With r²SCAN, we obtain for orthorhombic lithium neptunium selenide Li$_{2}$NpSe$_{3}$ (Cmmm, no. 65) a VB1–VB2 splitting in the spin channel of the VBM of 0.26 eV. Calculations on MnGa2Se4 (P-42m) with r²SCAN+rVV10 yield a VB1–VB2 splitting in the spin channel of the VBM of 0.00 eV. With r²SCAN+U, we obtain for monoclinic thallium iron fluoride TlFeF$_{4}$ (C2/c, no. 15) a VB1–VB2 splitting in the spin channel of the VBM of 0.58 eV. With r²SCAN, we obtain for monoclinic thallium zinc plutonium oxide Tl$_{2}$ZnPu$_{3}$O$_{12}$ (C2/m, no. 12) a VB1–VB2 splitting in the spin channel of the VBM of 0.39 eV. With r²SCAN, we obtain for orthorhombic actinium magnesium manganese sulfide Ac$_{2}$MgMnS$_{5}$ (Cmc2$_{1}$, no. 36) a VB1–VB2 splitting in the spin channel of the VBM of 0.00 eV. With r²SCAN, we obtain for cubic potassium actinium neptunium oxide K$_{4}$AcNp$_{3}$O$_{12}$ (Im$\bar{3}$m, no. 229) a VB1–VB2 splitting in the spin channel of the VBM of 0.40 eV. Calculations on monoclinic ordered K$_{0.25}$Li$_{0.75}$CuF$_{3}$ (C2/m, no. 12) with r²SCAN yield a VB1–VB2 splitting in the spin channel of the VBM of 0.16 eV. Calculations on monoclinic rubidium gadolinium copper sulfide Rb$_{2}$Gd$_{4}$Cu$_{4}$S$_{9}$ (C2/m, no. 12) with r²SCAN yield a VB1–VB2 splitting in the spin channel of the VBM of 0.00 eV. With r²SCAN+U, we obtain for orthorhombic copper cobalt oxide Cu$_{2}$CoO$_{3}$ (Pmmn, no. 59) a VB1–VB2 splitting in the spin channel of the VBM of 0.02 eV. With r²SCAN+U, we obtain for BiMnSbO6 (P-31c) a VB1–VB2 splitting in the spin channel of the VBM of 0.29 eV. With r²SCAN, we obtain for rhombohedral magnesium zinc neptunium oxide Mg$_{2}$ZnNpO$_{6}$ (R3, no. 146) a VB1–VB2 splitting in the spin channel of the VBM of 0.43 eV and an energy separation between the spin-up and spin-down valence-band maxima of 0.33 eV. With r²SCAN+U, we obtain for trigonal cadmium tin vanadium fluoride CdSnVF$_{6}$ (P$\bar{3}$1c, no. 163) a VB1–VB2 splitting in the spin channel of the VBM of 0.00 eV and an energy separation between the spin-up and spin-down valence-band maxima of 2.31 eV.